DFT results

tetragonal VMo4Si3(101) surface in #140, 4.3 Å film | DFT (PBEsol) | surface energy: 2.6 J/m²
Sc3Pt2Sn3 in P-62m, (10-10) surface, 19.3 Å film | DFT (r2SCAN) | surface energy: 1.4 J/m²
rhombohedral chromium gallium carbide (Cr2GaC) in #160, (11-20)-oriented surface, 8.5 Å film | BEEF-vdW (remark: doubtful: it includes the strain energy of another functional's geometry) | surface energy: 2.2 J/m²
monoclinic Y2RhSn(100) surface in #11, 11.6 Å film | DFT (r2SCAN) | surface energy: 1.1 J/m²
orthorhombic MgCd2S3(100) surface in #36, 6.1 Å film | WC (remark: doubtful: it includes the strain energy of another functional's geometry) | surface energy: 0.5 J/m²
ScTiPd2 in P4/mmm, (110) surface, 4.5 Å film | SOGGA (remark: doubtful: it includes the strain energy of another functional's geometry) | surface energy: 1.5 J/m²
trigonal MgZn2O3(11-20) surface in #164, 9.0 Å film | OFR2 (remark: doubtful: it includes the strain energy of another functional's geometry) | surface energy: 1.9 J/m²
tetragonal MgYPt2(110) surface in #123, 9.8 Å film | DFT (PBEsol) | surface energy: 1.1 J/m²
Ta3W5 in P4/mmm, (110) surface, 11.3 Å film | r²SCAN+SOC (remark: doubtful: it includes the strain energy of another functional's geometry) | surface energy: 3.3 J/m²
Ra2AuO3 in Immm, (001) surface, 13.4 Å film | PET-MAD-S 1.6 (machine-learned potential) | surface energy: 0.4 J/m²
monoclinic La3GaSi(010) surface in #11, 7.3 Å film | MS1 (remark: doubtful: it includes the strain energy of another functional's geometry) | surface energy: 0.9 J/m²
rhombohedral Ru2Ni3Cu2(11-20) surface in #166, 3.9 Å film | DFT (r2SCAN) | surface energy: 2.3 J/m²
rhombohedral Ti4Ru(10-10) surface in #166, 5.1 Å film | hybrid DFT (HSE06) (remark: doubtful: it includes the strain energy of another functional's geometry) | surface energy: 2.6 J/m²
tetragonal TiNbRu2(110) surface in #123, 8.6 Å film | GAM (remark: doubtful: it includes the strain energy of another functional's geometry) | surface energy: 2.7 J/m²
MoRuGe4 in P21/m, (010) surface, 7.0 Å film | BEEF-vdW (remark: doubtful: it includes the strain energy of another functional's geometry) | surface energy: 1.2 J/m²
monoclinic rubidium bisulfide (RbHS) in #11, (010)-oriented surface, 15.1 Å film | PET-MAD-S 1.6+D3(BJ) (machine-learned potential) | surface energy: 0.3 J/m²